## interstitial Ga in amorphous Al₂O₃, ε_F = E_g/2, referenced to the VBM
PBEsol on r2SCAN geometries results
remark: not checked against measurements; a learned potential made the glass; this method may prefer other sites
energetically favoured charge state: 1 e

## a-Ga-Zn-O (cation ratio Ga:Zn = 1:2), O atom (bonded to 1 Ga and 3 Zn; to 1 Ga and 2 Zn without the defect; 3.36 Å from the defect) at interstitial H (charge -1; as a hydroxyl; nearest metals Ga at 2.3 Å, Zn at 2.3 Å, Zn at 2.4 Å, Zn at 2.6 Å and Zn at 2.7 Å)
r2SCAN meta-GGA results
remark: not checked against measurements; a learned potential made the glass; metals trap two of the electrons, and in HSE06 such forms are almost never as stable as charge +1; includes a lasting rearrangement of the glass; without the cell's charged background, about 0.2 eV higher per unit of positive charge; with the core hole its sign may differ
initial-state ΔBE(O 1s) vs. the O mean in the defect-free film: -0.45 eV
ΔE_B(O 1s, initial state) with respect to the same site in the defect-free cell: -0.27 eV

## gaseous ZrCl2Br2, name: dibromodichlorozirconium
PBE0-D3(BJ)//ωB97X-D3(BJ) results
remark: not checked against measurements
adiabatic ionisation potential (AIP): 10.31 eV
EA_vert: 1.23 eV
electron affinity E(optimized neutral) − E(optimized anion): 1.69 eV
first VDE of the corresponding monoanion: 2.20 eV

## a-Si₃N₄ with 4.3 NH₂/nm² and 4.3 NH/nm², Hf atom (bonded to 4 Br, and to 2 N of the surface) of intact adsorbed HfBr4, coverage 0.86 × 10¹⁴ cm⁻²
PBEsol ΔSCF on r2SCAN+rVV10 geometries results
remark: not checked against measurements; one small patch, and a learned potential made the glass; the surface is metastable, as it has a lower form; at best metastable, as a reacted form is lower; less sure, as electrons probably drifted into a level that the hole pulls down; less sure for a transition metal in a compound
Hf 4f7/2 XPS peak shift in binding energy, referenced to Hf with 4 bonded Br neighbours in HfBr₄ vapour: -2.80 eV

## a-InGaZnO₄, O atom (bonded to 2 In and 1 Ga; 3.09 Å from the defect) at interstitial H (charge -1; as H on metal; nearest metals Ga at 1.6 Å, Zn at 1.8 Å, Zn at 2.9 Å, Zn at 3.2 Å and Zn at 3.3 Å)
HSE06 on r2SCAN geometries results
remark: such values missed their lab check; a learned potential made the glass; the structure isn't a minimum in HSE06; usually not the lowest form at this charge
NQCC C_Q for ¹⁷O: 6.34 MHz

## an isolated pair of neutral Cd and Ta atoms, lowest electronic state found, head-on collision, by centre-of-mass energy
scalar-relativistic LDA results
remark: not checked against measurements; lacks spin-orbit coupling, which matters here
distance of closest approach at 1 eV: 2.181 angstrom
distance of closest approach at 3 eV: 2.011 angstrom
distance of closest approach at 10 eV: 1.756 angstrom
distance of closest approach at 30 eV: 1.494 angstrom
distance of closest approach at 100 eV: 1.209 angstrom

## a free-standing (001) film of 6 cation layers cut from antipolar orthorhombic (Pbca) HfO2, indexed on a 10.0 × 5.2 × 5.0 Å cell, with 2 × (O replaced by 2 F) on each face per 52 Å² cell
r2SCAN+rVV10 results
remark: not checked against measurements
ECN of cation layer 1 from each surface, averaged over the two sides: 5.7
ECN of cation layer 2 from each surface, averaged over the two sides: 6.8
ECN of cation layer 3 from each surface, averaged over the two sides: 6.8

## reconstructed, initially clean β-Ga₂O₃(010) slab with 2 Cl substituted for each of 2.9 O atoms per nm², cell area 1.37 nm²
r2SCAN+rVV10 results
remark: a rebuilt layer, which a real surface needn't reach; from a provisional projection
initial-state average ICOHP of the back bonds to O left unbroken, for surface Ga that gains 1 added Cl neighbours: -4.91 eV
mean ICOHP of remaining gallium–oxygen back bonds after the modification at surface Ga attached to 1 added Cl: -5.02 eV

## metallic silver, W on a lattice site
DFT (PBEsol) results
remark: this method missed its lab check
ΔE_f at a hydrostatic volume change ΔV/V_0 = -1.5%: -8 meV
ΔE_f at a hydrostatic volume change ΔV/V_0 = +1.5%: 10 meV
change in defect formation energy at +2% biaxial strain in the (111) plane: 36 meV
change in defect formation energy at -1% strain under uniaxial stress along [100]: -2 meV
change in defect formation energy at +1% strain under uniaxial stress along [100]: -1 meV

## isolated neutral Ta–Os atom pair, pair energy minus the sum of the isolated-atom energies, lowest state found
scalar-relativistic LDA results
remark: not checked against measurements; lacks spin-orbit coupling, which matters here
interatomic potential at 1.1 Å: 155.3 eV
interatomic potential at 1.2 Å: 89.96 eV
interatomic potential at 1.3 Å: 50.06 eV
interatomic potential at 1.4 Å: 25.58 eV
interatomic potential at 1.5 Å: 10.63 eV
interatomic potential at 1.6 Å: 1.641 eV

## a-In-Ga-O (cation ratio In:Ga = 3:1), O atom (bonded to 2 In and 1 Ga; 2.83 Å from the defect) at an O vacancy holding two H (charge +2; as one H on metal and a hydroxyl; the missing O was bonded to 1 In and 2 Ga; nearest metals In at 1.8 Å, Ga at 1.8 Å, Ga at 2.7 Å, Ga at 2.9 Å and Ga at 3.5 Å)
LAK on r2SCAN geometries results
remark: such values missed their lab check; a learned potential made the glass
NQCC C_Q for ¹⁷O: 5.03 MHz

## S⁻ formation from gas-phase IrS by electron attachment with loss of atomic Ir
r2SCAN-D4//ωB97X-D3(BJ) results
remark: not checked against measurements; includes a large, rough spin-orbit shift
reaction threshold energy from thermochemistry at 0 K: 2.49 eV

## a (110) superlattice of rutile TiO2 and GeO2, 1 and 1 cation planes in turn, stress-free, space group Pmm2
DFT (PBEsol) results
remark: not checked against measurements
lowest Γ-point optical phonon frequency (24-atom cell, no LO-TO splitting): 87 cm-1
highest long-wavelength optical phonon frequency (24-atom cell, no longitudinal-transverse splitting): 819 cm-1

## splitting of GeF₃-OSiH₃ (model cluster for the oxide of SiGe) at its Ge–O bond with OH⁻ as the etchant in aqueous medium, 3 added explicit waters, c(etchant) = 1 mol/L, along the associative path
r2SCAN-D4/SMD//B3LYP-D4 results
remark: this method missed its lab check; the change with temperature is unreliable; rough, as its top isn't a saddle
log10 of the per-bond transition state theory rate in s⁻¹ at 80 °C in 1 M etchant: 6.1

## gas-phase dissociative electron attachment e⁻ + Si(OH)3(OMe) → Si(OH)2(OMe) + OH⁻
r2SCAN-D4//ωB97X-D3(BJ) results
remark: not checked against measurements
reaction threshold energy from thermochemistry at 0 K: 3.99 eV

## Os₂Al₃ intermetallic (#139), after r2SCAN structural relaxation
r2SCAN + Boltzmann transport with a constant mean free path results
remark: this method missed its lab check; so anisotropic that a polycrystal's value can lie far from the mean
ordinary Hall coefficient for B ∥ a and ω_cτ ≪ 1 at 295 K (R_H < 0 for electrons): 2.17 ×10⁻¹⁰ m³/C
low-field ordinary Hall coeff. (295 K, B ∥ c, n-type negative): 4.88 ×10⁻¹⁰ m³/C
directionally averaged low-field Hall coefficient R_0 at T = 295 K: 3.07 ×10⁻¹⁰ m³/C